| compound | symmetry | system | theory | lattice thermal conductivity along the a axis within a single 100 nm grain [W m⁻¹ K⁻¹] | b-axis lattice thermal conductivity of a single 100 nm grain [W m⁻¹ K⁻¹] | lattice contribution to the thermal conductivity along c within one grain of size 100 nm [W m⁻¹ K⁻¹] |
|---|---|---|---|---|---|---|
| 6H-TlNiF3 | - | 300 K | r2SCAN+U | 1.2 | 1.2 | 1.5 |
| monoclinic NaLaCoWO6 | P2_1 | 300 K | r2SCAN+U | 2.3 | 2.4 | 1.8 |
| GdNbO4 | P2/c | at 300 K | r2SCAN meta-GGA | 4.4 | 4.0 | 5.0 |
| triclinic Gd7CoI12 | P1 | 600 K | r2SCAN+rVV10 | 0.31 | 0.32 | 0.32 |
| tetragonal AgMg2GaTe4 | I-42m | 300 K | r2SCAN+rVV10 | 1.5 | 1.5 | 1.3 |
| langasite-type Sr3Al3NbSi2O14 | - | 300 K | r2SCAN meta-GGA | 1.9 | 1.9 | 2.8 |
| monoclinic Ca2BiGaO6 | P2_1/c | 600 K | r2SCAN meta-GGA | 1.9 | 2.0 | 2.0 |
| monoclinic ZnAs2O4 | P2_1/c | 300 K | r2SCAN+rVV10 | 3.4 | 3.0 | 1.1 |
| manganotantalite (MnTa2O6) | - | 300 K | r2SCAN+U | 2.8 | 3.3 | 5.3 |
| PbCl2-type EuCl2 | - | 300 K | r2SCAN+rVV10 | 0.76 | 0.76 | 0.69 |
| orthorhombic Cu2ZnSiSe2S2 | Fmm2 | 600 K | r2SCAN meta-GGA | 1.6 | 1.7 | 1.4 |
| rhombohedral TiVO3 | R3c | 300 K | r2SCAN+U | 9.1 | 9.1 | 11 |
| rhombohedral Ba2PtSe | R-3m | 300 K | r2SCAN+rVV10 | 2.3 | 2.3 | 2.1 |
| orthorhombic NaScP2S6 | Fdd2 | 300 K | r2SCAN meta-GGA | 0.60 | 0.99 | 1.3 |
| GaSiAsSe | P3m1 | at 600 K | r2SCAN+rVV10 | 9.6 | 9.6 | 0.56 |
| akimotoite (MgSiO3) | R-3 | at 600 K | r2SCAN meta-GGA | 10 | 10 | 6.7 |
| beta-BaP2O6 | - | 300 K | r2SCAN meta-GGA | 2.7 | 0.95 | 0.97 |
| CrSiAsO | Pmc21 | at 600 K | r2SCAN meta-GGA | 1.3 | 1.0 | 1.2 |
| monoclinic BaMn2O(PO4)2 | C2 | 300 K | r2SCAN+U | 3.5 | 2.1 | 1.0 |
| orthorhombic GdSI | Pmmn | 300 K | r2SCAN+rVV10 | 2.2 | 2.3 | 0.32 |
| triclinic La2SiO4(CO3) | P-1 | 600 K | r2SCAN meta-GGA | 1.4 | 1.3 | 1.2 |
| YCoTeO6 | P-31c | at 300 K | r2SCAN+U | 9.4 | 9.4 | 6.5 |
| YPaSe4 | C2/m | at 300 K | r2SCAN+rVV10 | 1.9 | 5.5 | 4.5 |
| FrAuSiS3 | C2/m | at 600 K | r2SCAN+rVV10 | 0.34 | 0.34 | 0.55 |